Calculated properties

(010) triclinic MgTiO<sub>3</sub> surface in P-1, 9.7 Å film; HSE06 hybrid DFT; electron affinity: 3.26 eV
ZnIn2S4 in R3m, sheet, 2 layers; HSE06+D3(BJ) (remark: doubtful: the k-points may have missed a band edge, or a crossing of bands); electron affinity: 3.42 eV
YAgS2 in C2/m, (001) surface, 12.2 Å film; DFT (PBEsol); electron affinity: 4.46 eV
(0001) hexagonal BaMn<sub>3</sub>As<sub>3</sub> surface in P6<sub>3</sub>/m, 6.1 Å film; r2SCAN meta-GGA (remark: doubtful); electron affinity: 4.10 eV
(010) monoclinic Tl<sub>5</sub>BiTe<sub>4</sub> surface in C2/m, 9.0 Å film; DFT-LDA; electron affinity: 3.93 eV
(010) monoclinic In<sub>4</sub>NP<sub>2</sub>As surface in Cm, 10.1 Å film; SG4; electron affinity: 4.36 eV
(010) orthorhombic K<sub>2</sub>CuNbSe<sub>4</sub> surface in Fddd, 10.0 Å film; BEEF-vdW; electron affinity: 3.96 eV
(11-20) trigonal SrMg<sub>5</sub>P<sub>4</sub> surface in P-3m1, 4.2 Å film; DFT (PBEsol); electron affinity: 3.06 eV
FrRuF6 in R-3m, (11-20) surface, 4.1 Å film; DFT (PBEsol); electron affinity: 5.97 eV
(11-20) trigonal TlGeSbBr<sub>6</sub> surface in P312, 14.3 Å film; r2SCAN meta-GGA; electron affinity: 3.76 eV
SrS2O6 in R3, sheet, 2 layers; r²SCAN+D3(BJ); electron affinity: 2.07 eV
(100) monoclinic CsRbBi<sub>2</sub>S<sub>4</sub> surface in C2, 15.7 Å film; DFT (PBEsol); electron affinity: 2.85 eV
(10-10) hexagonal MnSe surface in P6<sub>3</sub>mc, 10.8 Å film; r2SCAN meta-GGA (remark: not the ground state); electron affinity: 4.08 eV
Cd4S3Se in Pmn21, (010) surface, 14.4 Å film; r2SCAN meta-GGA; electron affinity: 4.43 eV
(11-20) trigonal BaGaSnH surface in P3m1, 4.5 Å film; HSE06 hybrid DFT; electron affinity: 3.08 eV
(010) monoclinic InNbO<sub>4</sub> surface in P2/c, 17.4 Å film; HSE03; electron affinity: 3.23 eV
(010) monoclinic Cs<sub>2</sub>SnZn<sub>2</sub>Te<sub>4</sub> surface in C2/m, 6.7 Å film; HSE06 hybrid DFT; electron affinity: 1.49 eV
vacancy-ordered double perovskite K2TiCl6 in Fm-3m, (111) surface, 11.2 Å film; DFT (PBEsol); electron affinity: 4.59 eV
Cs2Li3I5 in C2/m, (010) surface, 9.3 Å film; HSE03+SOC; electron affinity: 1.72 eV
(010) monoclinic Mg<sub>2</sub>ZrO<sub>4</sub> surface in C2/m, 5.0 Å film; MVS; electron affinity: 2.75 eV
BaZnSi in P63/mmc, (11-20) surface, 8.6 Å film; BEEF-vdW; electron affinity: 3.14 eV
Ba2CaTeO6, (110) film, about 12 Å thick, with Se for the outermost O; HISS+SOC; electron affinity: 3.74 eV
(10-11) trigonal AlSnO<sub>3</sub> surface in P-31m, 10.8 Å film; HSE06 hybrid DFT; electron affinity: 4.93 eV
(010) monoclinic RbAgHgSe<sub>2</sub> surface in C2/m, 4.4 Å film; HSE06 hybrid DFT; electron affinity: 2.67 eV
Pt3SeS5, Sb substituting for Pt (next to 6 S) in a sheet, 1 in 9; HSE06 hybrid DFT (remark: doubtful); electron affinity: 4.32 eV
Sn<sub>2</sub>HfF<sub>8</sub>, Ga<sub>Sn</sub> center in a sheet, 1 in 8; r2SCAN meta-GGA (remark: doubtful); electron affinity: 3.42 eV
(010) monoclinic CuAlSeTe surface in Cc, 12.2 Å film; HISS; electron affinity: 3.69 eV
(001) orthorhombic perovskite YGaO<sub>3</sub> surface, 7.9 Å film; HSE03+SOC; electron affinity: 2.84 eV
(11-20) trigonal LaMnSbO<sub>6</sub> surface in P312, 7.7 Å film; HSE06 hybrid DFT; electron affinity: 4.36 eV
(110) monoclinic KAlTi<sub>2</sub>O<sub>6</sub> surface in C2/c, 13.5 Å film; vdW-DF3-opt2; electron affinity: 2.19 eV
(001) monoclinic Sn<sub>3</sub>Ge<sub>4</sub> surface in C2/m, 12.8 Å film, hydrogen-capped; r²SCAN+SOC; electron affinity: 3.87 eV
(100) tetragonal GaAl<sub>2</sub>AsSb<sub>2</sub> surface in I-4m2, 4.2 Å film; HSE06 hybrid DFT; electron affinity: 3.50 eV